Simulation summary

Task: estimate the PBEsol result for randomly distributed Li_Al substitutional defects in intermetallic Al3Li (Pm-3m, no. 221) (5.8 per 100 lattice sites, or 8% of the Al sites).
Answer: typical dNN(Li–Li) 2.83 angstrom, typical shortest Li–Al distance for each Li atom 2.81 angstrom and typical dNN(Al–Al) 2.81 angstrom